DFT results

Task: estimate the PBEsol + Landauer transport result for the Σ3 (11-1)/(-1-15)[1-10] asymmetric tilt grain boundary in rock-salt TiC (remark: the same calculation in r2SCAN missed its lab check on pure metals' clean boundaries).
Answer: resistance-area product 26.4 fΩ m², 1 − T̄ for electrons incident from the (11-1) grain (T̄ = mean transmission probability) 89.7 %, 1 − T̄ for electrons incident from the (-1-15) grain (T̄ = mean transmission probability) 89.1 % and Landauer–Büttiker conductance per unit area 0.03393 ×10¹⁵ S/m²

Q: What does ωB97M-V/SMD//B3LYP-D4 with no outer waters give for the aqueous conversion of [Zr(HPO4)(OH)2(H2O)3] (pentagonal bipyramidal, singlet, ligand bound by 2 phosphoryl O, protonated at phosphoryl O) to [Zr(HPO4)(OH)2(H2O)3] (octahedral, singlet, ligand bound by 1 phosphoryl O, protonated at phosphoryl O) (ligand, in any protonation state: phosphate) (remark: not checked against measurements)?
A: The standard Gibbs energy change (ΔG°, 25 °C) is 9.8 kJ/mol.